compound & space group & system & functional & remark & result \\
\hline
gaseous HfCl(NMe2)2 & - & name: chlorobis(dimethylamido)hafnium & binary-encounter-Bethe (BEB) theory on G0W0 levels//ωB97X-D3(BJ) & not checked against measurements & Maxwellian electron-impact ionization rate coefficient at T$_e$ = 2 eV 1.7e-15 m³/s; Maxwellian electron-impact ionization rate coefficient at T$_e$ = 3 eV 9.1e-15 m³/s; Maxwellian electron-impact ionization rate coefficient at T$_e$ = 5 eV 4.5e-14 m³/s; Maxwellian electron-impact ionization rate coefficient at T$_e$ = 10 eV 2e-13 m³/s \\
W & Im-3m & Cl occupying an interstitial site at a ⟨100⟩ dislocation of edge character, Burgers vector ⟨100⟩, line along ⟨011⟩, glide plane (011), one defect per 8.9 Å of line & PBEsol & - & nearest-neighbor distance of Cl at the dislocation core 2.43 Å; Löwdin charge on Cl at the dislocation core 0.19 e; separation between the most favourable binding site and the centre of the dislocation core 1.2 Å; excess Voronoi volume of its most stable site in the clean dislocation core 10.9 % \\
electrode reaction [NiF(H$_2$O)$_5$]²⁺ + e⁻ → [NiF(H$_2$O)$_5$]⁺ (aq) & - & - & LC-ωPBE-D3(BJ)/SMD//B3LYP-D4 with no outer waters and a literature proton hydration energy & the same calculation in ωB97M-V/SMD missed its lab check; the method's mean absolute error on like measurements is 0.44 V & standard reduction potential E° versus the standard hydrogen electrode 2.96 V \\
dissociation of adsorbed Me-amd into CH$_3$NC(CH$_3$)NCH$_2$* and H* on Co/Si-terminated CoSi$_2$(110) & - & Me-amd: N,N'-dimethylacetamidinate & harmonic transition-state theory on optB88-vdW//rev-vdW-DF2 & the same calculation in rev-vdW-DF2 missed its lab check on barriers & lg(k$_{fwd}$/s⁻¹) at 200 °C 2.9; lg(k$_{fwd}$/s⁻¹) at 300 °C 4.6; lg(k$_{fwd}$/s⁻¹) at 400 °C 5.7; log10 of the reverse reaction rate per site in s⁻¹ at unit coverages and 300 °C 2.7 \\
β-Ga$_2$O$_3$ & C2/m & Be$_\text{Ga}$–Hf$_\text{Ga}$, charge +1, spin 1/2, on the Ga site with 4 O at a mean 1.84 Å and the Ga site with 6 O at a mean 2.00 Å, about C1 symmetry, nucleus: Be with 4 O at 1.60 to 1.87 Å, part of the defect, 1.87 Å from the atom with the most spin & HSE06 & - & PAW-sphere p spin population of the atom -0.005 electrons \\
bare Ti(0001) slab & - & O atom (in C2H5O; bonded to C, and to 3 Ti of the surface) of reacted EtOH (split into C2H5O (on Ti) and H (on Ti)), coverage 0.84 per nm² & r2SCAN+rVV10 & other products may be lower & O-C bond distance 1.45 Å; shortest adsorbate–surface O–Ti distance 1.99 Å; d$_{max}$(O–Ti_surf) 2.14 Å; perpendicular height above the outermost heavy atom of the adsorbate-free substrate 1.3 Å \\
MgZnO$_2$ (Pmc2₁) with 3.12% Ce on the Mg site, 6.6×10²⁰ Ce atoms/cm³ & - & ordered alloy, periodic array of neutral dopants, at the undoped r2SCAN lattice, no spin-orbit coupling & r²SCAN & not checked against measurements & E$_F$ − E$_C$ 0.735 eV \\
amorphous GaZnO_x (Ga/Zn = 1/2) & - & Zn atom (bonded to 5 O; 2.96 Å from the defect) at an O vacancy holding one H (charge -1; as H on metal; the missing O was bonded to 1 Ga and 2 Zn; nearest metals Zn at 1.5 Å, Ga at 1.6 Å, Zn at 1.9 Å, Ga at 3.2 Å and Zn at 3.2 Å) & r²SCAN & such values missed their lab check; a learned potential made the glass; metals trap two of the electrons, and in HSE06 such forms are almost never as stable as charge +1 & ⁶⁷Zn C_Q -16.3 MHz; EFG tensor asymmetry 0.63 \\